Computed values

Ce2Fe2O3S2 [I4/mmm], (100) surface, 5.8 Å film by DFT (PBEsol) -> mean distance to the nearest neighbour 2.175 Å, distance between the film's outermost nuclei 4.421 Å, shortest distance between two atoms 1.916 Å
monoclinic Ca2RuRhO6 [C2/m, no. 12], (110) face, 8.9 Å slab by DFT (PBEsol) (remark: doubtful) -> mean distance to the nearest neighbour 1.982 Å, distance between the film's outermost nuclei 8.041 Å, shortest distance between two atoms 1.819 Å
monoclinic Sc5AsTe5 [C2/m, no. 12], (100) face, 18.1 Å slab by r2SCAN meta-GGA -> mean distance to the nearest neighbour 2.787 Å, distance between the film's outermost nuclei 16.77 Å, shortest distance between two atoms 2.603 Å
rhombohedral LaRh2CoGa4 [R-3m, no. 166], (11-20) face, 10.4 Å slab by r2SCAN meta-GGA -> mean distance to the nearest neighbour 2.537 Å, distance between the film's outermost nuclei 8.664 Å, shortest distance between two atoms 2.352 Å
orthorhombic Ti3MoIr2 [Cmmm, no. 65], (100) face, 6.5 Å slab by r2SCAN meta-GGA -> mean distance to the nearest neighbour 2.628 Å, distance between the film's outermost nuclei 4.495 Å, shortest distance between two atoms 2.563 Å
cubic Ba2SrSeO6 [Fm-3m, no. 225], (110) face, 11.8 Å slab by HSE06 hybrid DFT -> mean distance to the nearest neighbour 2.034 Å, distance between the film's outermost nuclei 10.97 Å, shortest distance between two atoms 1.722 Å
orthorhombic Ba4SbS2 [Cmcm, no. 63], (110) face, 8.9 Å slab by r2SCAN meta-GGA -> mean distance to the nearest neighbour 3.085 Å, distance between the film's outermost nuclei 8.921 Å, shortest distance between two atoms 2.975 Å
tetragonal TiTa2Si2 [P4/mbm, no. 127], (100) face, 13.2 Å slab by r2SCAN meta-GGA -> mean distance to the nearest neighbour 2.512 Å, distance between the film's outermost nuclei 11.81 Å, shortest distance between two atoms 2.400 Å